At the rev-vdW-DF2 level, CH<sub>3</sub>C(CH<sub>2</sub>)(CH<sub>3</sub>)N ligand transfer from adsorbed Mo(CH<sub>3</sub>C(CH<sub>2</sub>)(CH<sub>3</sub>)N)((CH<sub>3</sub>)<sub>3</sub>CN) to the Mo(321) surface leaving adsorbed Mo((CH<sub>3</sub>)<sub>3</sub>CN) (remark: this method puts whole depositions too far uphill) shows a Δ<sub>r</sub>E for separately adsorbed species of 0.29 eV.
According to optB88-vdW//rev-vdW-DF2, the reaction CHCH(O)CHC* → CCHCH(C)O* + H* on Ru(0001) (remark: not checked against measurements) has a Δ<sub>r</sub>E for separately adsorbed species of -0.22 eV.